DFT results

r2SCAN meta-GGA predicts that LaRhNiSi₂ (100) (P4/nmm) (6.1 Å thick) has a mean distance to the nearest neighbour of 2.494 Å, a distance between the film's outermost nuclei of 4.279 Å and a shortest distance between two atoms of 2.290 Å.

rev-vdW-DF2 predicts that an As-for-C substitution (As_C) in YAlCO (P6₃mc) (1 of 8 replaced) (remark: doubtful: it includes the strain energy of another functional's geometry) has a substitution energy of 0.5 eV.

DFT (PBEsol) predicts that ordered In₀.₆Ga₀.₂Al₀.₂Sb (100) (Imm2) (9.0 Å thick) has an electron affinity of 4.0 eV.

DFT-LDA gives LaCN₂F (100) (Cmcm) (5.8 Å thick) a calculated smallest direct gap of 2.956 eV.

DFT (PBEsol) predicts that a Nb-for-Fe substitution (Nb_Fe) (8-fold site) in eta-Fe₅Si₃ (1 of 20 replaced) has a lattice constant a of 6.663 Å, a lattice constant c of 4.705 Å, a mean distance from the doped site to its 8 nearest neighbours of 2.479 Å and a change in volume per atom of 3.412 %.

HSE06 hybrid DFT predicts that a neutral vacancy on the Ta sublattice (V_Ta) in TiTaGe (I4/mmm) (supercell size: 30 atoms) has a density of states within about 0.4 eV of the Fermi level of 0.478 states/eV per atom.

vdW-DF3-opt2 gives ZrPdNiSn (110) (F4̄3m) (6.8 Å thick) a work function of 4.4 eV.

DFT (PBEsol) predicts that the (11-20) surface of SrAuBi (P-6m2) (9.5 Å film) has a density of states within about 0.2 eV of the Fermi level of 0.423 states/eV per atom.

MS2 gives Mg₃V₂O₈ (0001) (R3̄m) (4.6 Å thick) an ionization energy of 3.9 eV.

r2SCAN meta-GGA gives CoPtNi₃ (110) (I4mm) (5.5 Å thick) a calculated band gap of 0.0 eV.

PBEsol+DMFT gives Fe₁₂NiCo₂Pt (Pmmm) a largest lasting moment of a d shell in the paramagnet of 2.161 μB and a largest instantaneous moment of a d shell of 2.535 μB.

DFT (PBEsol) predicts that Ti₄Nb₃Pt₂ (P3̄m1) (remark: without LO-TO splitting) has a top optical phonon of 271 cm-1.